We ran ωB97X-D3(BJ) on an intermediate in the gas-phase ligand-exchange reaction TaH(CH3)3Cl + BH3 → TaH2(CH3)3 + BH2Cl (singlet state, after bond formation but before bond cleavage) and found that its separation of the boron and chlorine atoms between which the reaction forms a bond is 1.89 Å and its Mayer bond order for the boron–chlorine bond established in the course of the reaction is 0.87.
We ran ωB97X-D3(BJ) on the post-reaction complex for the gas-phase ligand metathesis ReCl5 + BH3 → ReHCl4 + BH2Cl (in the S = 1 spin state) and found that its separation of the boron and chlorine atoms between which the reaction forms a bond is 1.77 Å and its Mayer bond order for the boron–chlorine bond established in the course of the reaction is 1.25.
We ran ωB97X-D3(BJ) on the reactant complex of the gas-phase ligand exchange RhHCl2 + BH3 → RhH2Cl + BH2Cl (triplet) and found that its separation of the boron and chlorine atoms between which the reaction forms a bond is 3.78 Å and its Mayer bond order for the boron–chlorine bond established in the course of the reaction is 0.04.
We ran ωB97X-D3(BJ) on the post-reaction complex for the gas-phase ligand metathesis BCl2CH3 + Al(CH3)3 → BCl(CH3)2 + Al(CH3)2Cl (spin singlet) and found that its distance between the B and Cl atoms whose bond is broken in the reaction is 2.03 Å, its Mayer bond order of the reaction's scissile B–Cl bond is 0.69, its distance between the Al and C atoms whose bond is broken in the reaction is 3.86 Å, its Mayer bond order of the reaction's scissile Al–C bond is 0.00, its separation of the boron and carbon atoms between which the reaction forms a bond is 1.58 Å and its Mayer bond order for the boron–carbon bond established in the course of the reaction is 1.27.